First-principles data

amorphous InGaZnO<sub>4</sub>, O atom (bonded to 1 In, 2 Ga and 1 Zn; 3.29 Å from the defect) at an O vacancy holding one H (charge -1; as H on metal; the missing O was bonded to 2 In and 1 Ga; nearest metals Ga at 2.1 Å, Ga at 2.3 Å, In at 2.6 Å, In at 2.8 Å and In at 3.5 Å)
functional: r²SCAN
remark: such values missed their lab check; a learned potential made the glass; it may ionize in a larger cell; metals trap two of the electrons, and in HSE06 such forms are almost never as stable as charge +1; the sign means little, as η is near 1
¹⁷O quadrupole coupling constant (C_Q): 3.89 MHz
asymmetry parameter η of the electric field gradient tensor: 0.96